[ωB97X-D3(BJ)] gaseous WO2(OtBu)2⁻, doublet, anion of: bis(tert-butoxo)dioxotungsten: min. W-O distance (centre to ligand) = 1.744 angstrom, longest centre–ligand distance r_max(W–O) = 1.976 angstrom, θ_min(O–W–O) = 82 °, maximum O-W-O angle = 115 °